Pd$_{6}$AuSb$_{2}$ (010) [C2/m, no. 12], 8.3 Å film by r²SCAN -> mean density of states in a window of roughly ±0.2 eV centred on E$_{F}$ 0.470 states/eV per atom